formula & symmetry & system & theory & theoretical band gap [eV] \\
\hline
Fe3Co4Ge & P4/mmm & at 4 GPa & DFT-HSE06 & 0.00 \\